Computed values

DFT (PBEsol) run on Co1 Ru5 Sn6 [#12] finished: lattice parameter along the a axis = 10.87 Å, length of lattice vector b = 8.630 Å, cell length c = 5.443 Å, ρ = 9.341 g cm⁻³, ⟨dNN⟩ = 2.657 Å, conventional unit-cell parameter β = 117.3 degrees
hybrid DFT (HSE06) run on rhombohedral KNbO3 [R3m] finished: lattice parameter along the a axis = 5.671 Å, cell length c = 6.982 Å, ρ = 4.611 g cm⁻³, ⟨dNN⟩ = 2.048 Å [experiment: KNbO3 (orthorhombic, Amm2): density = 4.617 g/cm³]